Calculated properties

Within DFT (r2SCAN), Cs2PbZr3O8 in No. 160 is found to have an effective mass of electrons in the (001) plane of 0.62 m₀ and an electron m* (∥ c) of 1.1 m₀.